Computed values

Tetrakis(dimethylamido)hafnium adsorbed on a full inhibitor layer of isopropanol (bound by iPrOH + OH* → C3H7O* + H2O; 5.0 per nm²) on OH-terminated amorphous HfO₂ (6.7 OH nm⁻²) (slab cell with a surface area of 1.19 nm²) was studied in r2SCAN+rVV10 (remark: one patch of a glass that a learned potential made), where its closest H···H contact between the adsorbed molecule and the inhibitor layer equals 2.12 Å, its z-position of the precursor Hf relative to the top heavy atom of the undisturbed layer equals 1.8 Å and its Bader charge of the adsorbate equals 0.01 e.
The reaction MoO2Cl2 → MoOCl2* + O* at a full inhibitor layer of ethanol (bound by EtOH → C2H5O* + ½ H2; 6.7 per nm²), less one molecule per cell, on bare W(110) (1.48 nm² cell, gas at 10 Pa) was studied in transition-state theory on rev-vdW-DF2//r2SCAN+rVV10 (remark: not checked against measurements; from a constrained structure, not a true saddle; the reference layer relaxed to a lower form; the top may be a constrained point on the way into the layer; the top of the way in, as none of the reaction's own was located; with estimated vibrations), where its log10 of the reaction probability per surface collision at 400 °C equals -0.6.
The reaction Mo(cht)(CO)3 → Mo(cht)(CO)2* + CO* (Mo(cht)(CO)3 = tricarbonyl(cycloheptatriene)molybdenum) on bare cubic TaN(100), distorted (1.54 nm² cell) was studied in RPBE//r2SCAN+rVV10 (remark: r2SCAN+rVV10 missed its lab check on barriers; a structure isn't fully relaxed; its electronic state is in doubt; the ideal slab's distortion is peculiar to this cell), where its TS energy relative to separated reactants equals 1.26 eV.
Within transition-state theory on optB88-vdW//r2SCAN+rVV10, the reaction Si(nPr)(OMe)3 → Si(nPr)(OMe)2* + OMe* (with one of the surface's OH pulled off it and onto the Si in the product's settled form, so that the unit has no bond to the surface; Si(nPr)(OMe)3 = trimethoxy(propyl)silane) on Cu₂O(100) surface bearing 5.6 bridging OH groups per nm², representing the native oxide of copper (A = 1.43 nm², P = 10 Pa) (remark: r2SCAN+rVV10 missed its lab check on sticking probabilities; a lower path may exist; a product has no bond to the surface, and might desorb; the product can fall back, so it assumes a further step that takes 1 s; with estimated vibrations) is found to have a log10 of net reaction events per site per second at 150 °C, disregarding competing reactions of -5.7, a log10 of net reaction events per site per second at 250 °C, disregarding competing reactions of -5.8, a log10 of net reaction events per site per second at 350 °C, disregarding competing reactions of -7.4 and a log10 of net reaction events per site per second at 450 °C, disregarding competing reactions of -8.8.
Within transition-state theory on optB88-vdW//r2SCAN+rVV10, tris(cyclopentadienyl)lanthanum adsorbed on a full inhibitor layer of butanethiol (bound by BuSH → C4H9S* + ½ H2; 5.6 per nm²), less one molecule per cell, on bare TiN(100) (1.78 nm² cell, gas at 10 Pa) (remark: not checked against measurements; the reference layer relaxed to a lower form; with estimated vibrations) is found to have a log10(equilibrium coverage) of the molecularly adsorbed species at 250 °C, as a fraction of sites and with reactions neglected of -3.1.
Within rev-vdW-DF2//r2SCAN+rVV10, the reaction O-H* + MoCl5 → O-MoCl4* + HCl at a full inhibitor layer of (dimethylamino)trimethylsilane (bound by SiMe3(NMe2) + H* → SiC3H9* + C2H7N; 3.4 per nm²), less one molecule per cell, on Si(100)-(2×1), with one OH and one H on each dimer, and every OH on the same side of the row (1.18 nm² cell) (remark: not checked against measurements; an electron may have moved between the precursor and the surface; its electronic state is in doubt) is found to have a barrier height measured from the adsorbed state of 1.42 eV.
The reaction MoO2Cl2 → MoO2Cl* + Cl* at a full inhibitor layer of (dimethylamino)trimethylsilane (bound by SiMe3(NMe2) → SiC3H9* + C2H6N*; 1.1 per nm²) on Mo(110) with a (2×1) overlayer of 0.5 ML O in threefold hollow sites (A = 1.82 nm², P = 10 Pa) was studied in transition-state theory on optB88-vdW//r2SCAN+rVV10 (remark: not checked against measurements; from a constrained structure, not a true saddle; the inhibitors move aside, over an unknown barrier; the product can fall back, so it assumes a further step that takes 1 s; with estimated vibrations), where its log10 of net reaction events per site per second at 250 °C, disregarding competing reactions equals -0.4, its log10 of net reaction events per site per second at 400 °C, disregarding competing reactions equals -0.5 and its log10 of net reaction events per site per second at 550 °C, disregarding competing reactions equals -1.5.
Within rev-vdW-DF2//r2SCAN+rVV10, the reaction [C6H5N]* + Hf(NMe2)4 → NMe2* + [C6H5N]Hf(NMe2)3 (Hf(NMe2)4 = tetrakis(dimethylamido)hafnium) at a full inhibitor layer of aniline (bound by aniline → C6H6N* + ½ H2; 4.0 per nm²), less one molecule per cell, on Ru(0001) + (2×2)-O_hcp at θ = 1/4 (slab cell with a surface area of 1.76 nm²) (remark: not checked against measurements; what leaves is a radical) is found to have a net reaction energy with reactants and products at infinite separation of 1.85 eV.